a-HfO₂ slab with 6.7 surface OH per nm², H2O adsorbed on a full inhibitor layer of butyl(dimethylamino)dimethylsilane (bound by SiMe2(nBu)(NMe2) + H* → SiC6H15* + C2H7N; 2.5 per nm²), lateral cell area 1.19 nm², under 10 Pa of gas
functional: transition-state theory on ωB97M-V//r2SCAN+rVV10
remark: r2SCAN+rVV10 missed its lab check on layers' densities and losses; one patch of a glass that a learned potential made
log10 θ_mol,eq (fractional, non-reactive) at 250 °C: -2.7

TiN(111), with a full layer of O in the places of the next N, and H on one O in three, reaction CoCp(CO)2 → Co(C5H5)(CO)* + CO (CoCp(CO)2 = dicarbonyl(cyclopentadienyl)cobalt), 0.93 nm² cell
functional: r2SCAN+rVV10
remark: not checked against measurements; a structure isn't fully relaxed
energy change of reaction from isolated reactants to adsorbed products: 0.83 eV
desorption energy E_des of the gas-phase product: 0.29 eV

clean Ru(0001), reaction [C2F3O2]* + HfCl4 → Cl* + [C2F3O2]HfCl3* at a full inhibitor layer of CF3COOH (bound by CF3COOH → C2O2F3* + ½ H2; 6.3 per nm²), slab cell with a surface area of 1.57 nm²
functional: rev-vdW-DF2//r2SCAN+rVV10
remark: not checked against measurements; from a constrained structure, not a true saddle; the top may be a constrained point on the way into the layer
TS energy relative to separated reactants: 2.13 eV

a-SiO₂ slab with 4.1 surface OH per nm², reaction O-[C10H23Si]* + HfCp(NMe2)3 → O-Hf(C5H5)(NMe2)2* + [C10H23Si]NMe2 (HfCp(NMe2)3 = (cyclopentadienyl)tris(dimethylamido)hafnium) at a full inhibitor layer of (dimethylamino)dimethyl(octyl)silane (bound by SiMe2(nOct)(NMe2) + H* → SiC10H23* + C2H7N; 2.8 per nm²), lateral cell area 1.45 nm², under 10 Pa of gas
functional: transition-state theory on HSE06-D3(BJ)//r2SCAN+rVV10
remark: not checked against measurements; a higher saddle may lie on the way; a spectator ligand has slipped on or left its metal; an unconfirmed saddle; one patch of a glass that a learned potential made; the slab has a lower form; with estimated vibrations
log10(k_−1/s⁻¹) for the reverse step at 250 °C: 8.4

clean Cu(111), reaction Co(iPr-amd)2 → C16H33CoN4* + H* (by C-H scission; Co(iPr-amd)2 = bis(N,N'-diisopropylacetamidinato)cobalt), slab cell with a surface area of 1.48 nm²
functional: RPBE//r2SCAN+rVV10
remark: not checked against measurements
energy change of reaction from isolated reactants to adsorbed products: 2.21 eV

clean W(110), reaction [C4H9S]* + MoCl5 → Cl* + [C4H9S]MoCl4 at a full inhibitor layer of butanethiol (bound by BuSH → C4H9S* + ½ H2; 6.1 per nm²), less one molecule per cell,, slab cell with a surface area of 1.48 nm²
functional: rev-vdW-DF2//r2SCAN+rVV10
remark: not checked against measurements; the reference layer relaxed to a lower form
reaction energy from the separated reactants to the separated products: 0.04 eV

bare amorphous Al₂O₃ surface, tricarbonyl(trimethylenemethane)ruthenium adsorbed, lateral cell area 1.11 nm², under 10 Pa of gas
functional: transition-state theory on HSE06-D3(BJ)//r2SCAN+rVV10
remark: not checked against measurements; one patch of a glass that a learned potential made; the adsorbed molecule has a nearly broken bond
log10 θ_mol,eq (fractional, non-reactive) at 250 °C: -1.1

a-InGaZnO₄ slab with 6.9 surface OH per nm², reaction Mo(PhEt)2 → Mo(PhEt)* + PhEt (Mo(PhEt)2 = bis(ethylbenzene)molybdenum), lateral cell area 1.16 nm², under 10 Pa of gas
functional: transition-state theory on rev-vdW-DF2//r2SCAN+rVV10
remark: this method missed its lab check on sticking probabilities; a lower path may exist; an electron probably moves on adsorption; crowded by its periodic images; one patch of a glass that a learned potential made; the slab has a lower form
Arrhenius activation energy of the reaction from the adsorbed state at 250 °C: 1.54 eV
decadic logarithm of the rate coefficient in s⁻¹ for reaction out of the adsorbed state at 250 °C: -1.6